Calculated properties

Within DFT-HSE06, Si_In (site 7 of 7) in In₇P₂As₄Sb [Cm] (1 in 21) is found to have a calculated gap between the highest occupied and lowest unoccupied levels of 0.000 eV.
HgAg₂Pd₄Ta₂ [Cm] was studied in DFT-r2SCAN, where its density of states within about 0.4 eV of the Fermi energy equals 0.487 states/eV per atom.
Ta_Ir in L10 IrNb (1 in 16) was studied in SOGGA (remark: doubtful: it includes the strain energy of another functional's geometry), where its substitution energy equals 1.5 eV.
Within DFT-PBEsol, the Ta₃C₂(101̄1) surface [R3̄c] (9.0 Å film) is found to have a density of states within about 0.2 eV of the Fermi energy of 0.544 states/eV per atom.
Sr_Bi in Bi₂O₂Te (bismuth oxytelluride) [I4/mmm] (1 in 10) was studied in DFT-PBEsol, where its density of states within about 0.4 eV of the Fermi energy equals 0.172 states/eV per atom.
Within HSE06+D3(BJ), ScHI₂ [R3m] is found to have a bulk modulus B of 36 GPa.
the ordered Cd₀.₄Zn₀.₆Se(112̄0) surface [R3m] (8.2 Å film) was studied in SOGGA (remark: doubtful: it includes the strain energy of another functional's geometry), where its surface energy equals 0.3 J m-2.
Neutral Pd_S in BiPdS [P2₁3] (24-atom cell, from the pure elements) was studied in PET-OMAD-S (machine-learned potential), where its ΔEf equals 1.4 eV.
AlY₂CaO [P4/mmm] was studied in optPBE-vdW, where its density of states within about 0.4 eV of the Fermi energy equals 0.448 states/eV per atom.
Within DFT-HSE06, the ordered Rb₀.₆Li₀.₄I(010) surface [Immm] (12.2 Å film) is found to have a calculated Eg^dir of 4.287 eV.
Cu_Zn (site 2 of 2) in BiZn₂ScO₆ [R3] (1 in 8) was studied in vdW-DF-cx, where its total magnetization of the cell equals 1 μ_B and its largest on-site spin moment equals 0.583 μ_B.
Within DFT (LDA), the Ga₃PAs₂(100) surface [C2] (17.8 Å film) (remark: doubtful: it includes the strain energy of another functional's geometry) is found to have a surface energy of 0.9 J m-2.